DFT results

Q: What does TASK give for a neutral Sb vacancy in Al5As4Sb (Cm) (50-atom cell)?
A: The theoretical largest gap near EF is 0.850 eV and the theoretical energy gap between occupied and unoccupied states is 0.850 eV.